Crystal	Case	Theory	Remark	Size of the largest atomic moment that opposes the main one (in its PAW sphere) [μB]	Size of the largest atomic moment (in its PAW sphere) [μB]
isolated S atom on unsupported graphene containing an SW(55-77) defect	TS geometry for crossing the membrane	rev-vdW-DF2 on r2SCAN+rVV10 geometries	bonds of the sheet break open; the atom heals the defect	0.34	0.44